{"compound": "monoclinic Ge₃Sb₂Se₂STe₃", "space_group": "Cm", "method": "HSE06", "remark": "doubtful: it includes the strain energy of another functional's geometry", "ΔE_mix vs. Cm Ge₃Sb₂Se₃Te₃ and Cm Ge₃Sb₂S₃Te₃ [meV per atom]": 7.905}